Simulation summary

At the transition-state theory on rev-vdW-DF2//r²SCAN+rVV10 (no better than guessing on published processes) level, the initial uptake of (benzene)(1,3-cyclohexadiene)ruthenium after the inhibitor bis(dimethylamino)dimethylsilane (100 Pa; a layer with a one-molecule gap in each cell wherever it stays) on bare Ru(0001) surface relative to amorphous SiO$_2$ with 4.1 OH nm⁻² (10 Pa precursor partial pressure) (remark: this method missed its lab check on sticking probabilities; first steps on ideal surfaces, not a film's selectivity; one patch of a glass that a learned potential made; the slab has a lower form; this approach missed its lab check on selectivity; uptake on Ru(0001) may be too high; uptake on SiO2 is rough) shows a base-10 logarithm of the uptake rate on Ru(0001) relative to SiO$_2$ at 150 °C of 20.6.
At the r²SCAN+rVV10 level, orthorhombic Pca2₁ ZrO$_2$ ((001) film, +1% biaxial strain, single domain, axis 1 = long axis, axis 3 ∥ P (fluorite reference)) (remark: not checked against measurements) shows an elastic tensor component C$_{11}$ of 327 GPa, an elastic tensor component C$_{22}$ of 378 GPa, an elastic tensor component C$_{33}$ of 359 GPa, an elastic tensor component C$_{23}$ of 116 GPa, an elastic tensor component C$_{13}$ of 92 GPa and an elastic tensor component C$_{12}$ of 116 GPa.
According to r²SCAN+rVV10//rev-vdW-DF2, the reaction cyclo[CH2CH2CH2CHCHCH]* → chd* + H* on Si-terminated TiSi(210) (axes b < c < a) (chd: 1,3-cyclohexadiene) (remark: not checked against measurements) has a ΔE$_{rxn}$ (species adsorbed separately) of 0.29 eV.
According to B2GP-PLYP-D3(BJ)//ωB97X-D3(BJ), gaseous Cu(dmap) (name: (1-dimethylamino-2-propoxo)copper) (remark: not checked against measurements) has an AIE of 7.62 eV, a vertical electron affinity of 0.13 eV, an adiabatic electron affinity (AEA) of 0.35 eV and a vertical detachment energy of the anion of 0.68 eV.
At the PBEsol on HSE06 geometries level, the Fe$_{Ga}$–Vac$_{N}$ complex in wurtzite gallium mononitride (charge +2, spin 2, about Cs symmetry, nucleus: Ga with 4 N at 1.94 to 1.96 Å, 3.2 Å from the atom with the most spin, mean of 2 alike) (remark: the isotropic part lacks core polarization) shows a Fermi contact term for ⁶⁹Ga of 16.8 MHz and a b(⁶⁹Ga) (axial hf term, A∥ = a + 2b) of 1.74 MHz.
At the LC-ωPBE-D3(BJ)/SMD//B3LYP-D4 level, the aqueous cleavage of the Si-Ge bond of Si(OSiH3)2(GeH3)-GeH3 (a cluster model of SiGe under its native oxide) by F⁻ (3 additional explicit water molecules, 1 M etchant, associative mechanism) (remark: this method missed its lab check) shows a free energy of the pre-reaction complex with respect to the isolated reactants at 25 °C of 44.2 kJ mol⁻¹, a ΔG(INT1, adduct) at 25 °C relative to separated reactants of 35.5 kJ mol⁻¹, a ΔG‡(TS2) with respect to the separated reactants for Si–Ge bond scission at 25 °C of 62.1 kJ mol⁻¹, a G$_{rel}$ of intermediate 2 after bond scission and attachment of a new group to the center (25 °C, reference: separated reactants) of 41.2 kJ mol⁻¹, a free energy of the third intermediate, with the bond cleaved and a new group attached to the centre, with respect to the isolated reactants at 25 °C of 63.3 kJ mol⁻¹ and a relative Gibbs energy of the post-reaction complex (25 °C, separated reactants as zero) of -57.2 kJ mol⁻¹.
At the rev-vdW-DF2//r²SCAN+rVV10 level, the etch step *Zn + *SH + HBr(g) → *Zn-Br + H2S(g) (HBr turning SH into H2S) on zinc-blende ZnS(110), with one H2S for each top Zn, a third of them split into SH and H (1.22 nm² cell) (remark: not checked against measurements; the reference surface relaxed to a lower form) shows an adsorption energy of the unreacted molecule (negative = exothermic) of -0.35 eV, a reaction energy from the separated reactants to the separated products of -0.52 eV and an energy of reaction at the most favorable site found, from isolated reactants to desorbed products of -0.53 eV.
According to PBEsol on r²SCAN+rVV10 geometries, a short-circuited capacitor of tetragonal P4mm BaTiO$_3$(001) with Ru-terminated RuAl(001) electrodes (16 cation planes thick, ending in TiO2 below and BaO above, CsCl-type RuAl strained to fit the film, abrupt single-domain model, at the bottom electrode) (remark: the same calculation in r2SCAN+rVV10 missed its lab check; the electrode is strained by up to 5.9%; carriers spilled into the film in r2SCAN+rVV10, so barriers and fields reflect a pinned band edge, not the interface; includes any change in the interface's bonding) has a change in electron Schottky barrier height on polarization reversal (P away from minus toward the electrode) of 0.54 eV.